Calculated properties

| formula | case | theory | remark | net Ni atom uptake per ALD cycle at 100 °C [atoms/nm²] |
|---|---|---|---|---|
| thermal atomic layer deposition of Ni on Ni(111) using Ni(iPr-dad)2 followed by O2 and then H2 | doses: 10 Pa for 2 s then 100 Pa for 10 s then 100 Pa for 10 s, with 5 s purges, iPr-dad: 1,4-diisopropyl-1,4-diazabutadiene | a mean-field microkinetic model on rev-vdW-DF2 (worse than guessing on published processes) | this model missed its lab check; may miss an oxide, with no Hubbard U; the model has no sink for the precursor's carbon, so any that stays limits growth; no growth of Ni, with solid C favoured; that may be false, as this functional puts deposition too far uphill | 0.00 |